Calculated properties

## Fe3CoSi4 [R3]
r²SCAN results
bulk modulus K: 224 GPa

## MnFe6In4AlO18 [P1]
r2SCAN+U+rVV10 results
bulk modulus K: 202 GPa

## Ti2TcO6 [Imm2]
r²SCAN results
bulk modulus K: 187 GPa

## ordered AgThNTe0.5Se0.5 [P4mm]
r²SCAN results
bulk modulus K: 79 GPa

## ScIrZnGa [Pmn21]
r²SCAN results
bulk modulus K: 140 GPa

## Li3NbTe4 [P-43m]
r²SCAN results
bulk modulus K: 8 GPa

## TiTaNb3Te2Se6 [P63/mmc]
GGA-PBEsol results
bulk modulus K: 81 GPa

## MgW3O8 [P2/m]
r2SCAN+U results
bulk modulus K: 202 GPa

## Li2AuF6 [P42/mnm]
r²SCAN results
bulk modulus K: 48 GPa

## Zr3V3C [Fd-3m]
GGA-PBEsol results
bulk modulus K: 160 GPa

## CdZn2TeSe2 [Cc]
r2SCAN+rVV10 results
bulk modulus K: 58 GPa

## antiperovskite Ni3InN
r²SCAN results
bulk modulus K: 203 GPa

## ordered Rb4CI1.5Br1.5 [R-3m]
r²SCAN results
bulk modulus K: 13 GPa

## Th3IrH4O4 [Amm2]
r²SCAN results
bulk modulus K: 154 GPa

## InOsO4 [Pnc2]
r²SCAN results
bulk modulus K: 209 GPa

## Li2MgIn2VO6 [C2/m]
r2SCAN+U results
bulk modulus K: 130 GPa